ordered W0.75Mo0.25S2 (space group P-6m2), evaluated at temperature T = 600 K by r²SCAN+rVV10 -> κ_lat (a axis) 87 W/(m·K), phonon thermal conductivity along b 87 W/(m·K), c-axis lattice thermal conductivity 0.89 W/(m·K)
Mn2FeCr3O8 (space group R-3m) by r²SCAN+U (remark: without LO-TO splitting) -> highest Γ-point phonon frequency 664 1/cm
Ag2MgSnTe4 (space group I-4), evaluated at temperature T = 300 K by r²SCAN+rVV10 -> 3rd-order/2nd-order force ratio in percent for thermal displacements with classical statistics 23, percent of heat-carrying phonon scattering due to four-phonon processes 32, percentage of lattice thermal conductivity from wave-like tunnelling 7
Mg2ZrSnO6 (space group R3), valence-band holes by HSE06+SOC -> thermopower at 600 K for a doping level of 1e+18 cm⁻³ 881 uV/K, thermopower at 600 K for a doping level of 1e+19 cm⁻³ 682 uV/K, thermopower at 600 K for a doping level of 1e+20 cm⁻³ 484 uV/K, thermopower at 600 K for a doping level of 1e+21 cm⁻³ 286 uV/K
HfSiO4 (space group I41/amd), conduction-band electrons by PBEsol on HSE06 bands -> carrier drift mobility (300 K) 6.5 cm2/V·s, 300 K thermoelectric weighted mobility (μW) 180 cm2/V·s, D(300 K) 0.17 cm²/s, carrier momentum relaxation time τm at T = 300 K 7.8 fs, acoustic-mode share of the electrical resistance to the nearest 5 per cent 5, conductivity mass (300 K) 2.1 mₑ
Ca3CuIrO6 (space group C2/c), evaluated at temperature T = 300 K by r2SCAN -> median free path ℓ of the phonons that carry heat 21 nm, median heat-carrier speed 2.9 km/s, thermal-conductivity-weighted median phonon lifetime 5.3 ps
Ag3TiF7 (space group R3m), electrons by HSE06+SOC -> peak relaxation-time-normalized power factor at 300 K 3.4 ×10¹⁰ W/(m K² s), peak relaxation-time-normalized power factor at 600 K 9.2 ×10¹⁰ W/(m K² s), peak relaxation-time-normalized power factor at 900 K 16 ×10¹⁰ W/(m K² s)
Sr2YAg5S6 (space group C2/m) by r2SCAN -> constant-volume specific heat capacity at 298 K 0.333 kJ/(kg K)